Simulation summary

W3Pt2Al4 (C222) by MACE-MPA-0 (machine-learned potential) → ΔHf -0.13 eV per atom
HfNiSi2 (P4/mmm) by PET-OMat-S (machine-learned potential) → ΔHf -0.44 eV per atom
ordered Ta0.5Nb0.5P (Imm2) by PET-OMat-S+D3(BJ) (machine-learned potential) → ΔHf -1.04 eV per atom
ordered Ga0.5Al1.5O3 (R3) by LDA → ΔHf -3.07 eV per atom
Zr4GeAlC2 (P-6m2) by SevenNet-l3i5 (machine-learned potential) → ΔHf -0.78 eV per atom
Sn2AlBiO6 (Fm-3m) by SevenNet-l3i5 (machine-learned potential) → ΔHf -1.28 eV per atom
ordered ZnS0.2Se0.8 (R3m) by AM05 (remark: doubtful: it includes the strain energy of another functional's geometry) → ΔHf -0.67 eV per atom
W2CrO9 (Cmmm) by PBE → ΔHf -1.85 eV per atom
cesium silver antimony iodide (P4/mmm) by PBEsol → ΔHf -0.97 eV per atom
TlGaAs2 (P4/mmm) by PBE → ΔHf 0.09 eV per atom
ordered Sn0.5Ge0.25Si0.25O2 (Cmm2) by WC (remark: doubtful: it includes the strain energy of another functional's geometry) → ΔHf -1.92 eV per atom
4H-silicon carbide (P6_3mc) by SevenNet-l3i5+D3(BJ) (machine-learned potential) → ΔHf -0.31 eV per atom; vs experiment: formation enthalpy -66.6 kJ/mol (4H)